Simulation summary

We ran DFT-PBEsol on ordered LiTa0.5Nb0.5O3 [R3, No. 146] and found that its volume is 10.5 Å3/atom. When Si11 Sn1 [P1, No. 1] is calculated with PET-OMAD-S (machine-learned potential), the volume is 21.0 Å3/atom. We ran PET-MAD-S 1.6 (machine-learned potential) on ordered In0.25Ga0.75P0.75As0.25 [Amm2, No. 38] and found that its volume is 22.2 Å3/atom. When Bi1 Hf6 Sb3 W6 [R3, No. 146] is calculated with DFT-PBE, the volume is 19.1 Å3/atom.